Calculated properties

| crystal | space group | system | theory | remark | result |
|---|---|---|---|---|---|
| purple plague (gold dialuminide) | Fm-3m, no. 225 | Sc atom occupying an Au lattice site, 1/16 substitution | r²SCAN+SOC | doubtful | substitutional energy 3.0 eV |
| Mg4La5Al | P4/mmm | - | PET-OMat-S (machine-learned potential) | - | elastic modulus C44 33.98 GPa; Poisson's ratio (Voigt–Reuss–Hill average) 0.271 |
| monoclinic Cd6S5Se | Cm, no. 8 | neutral Cd monovacancy (site 3 of 6), 36 atoms per supercell | PBEsol | doubtful | net spin magnetization integrated over the cell 0.357 μ_B; maximum atom-resolved spin moment 0.050 μ_B |
| tetragonal CaFeC | P4/nmm, no. 129 | (101) surface, thickness t = 12.6 Å | HSE06 | - | average DOS within approximately ±0.2 eV of the Fermi level 0.316 states/eV per atom |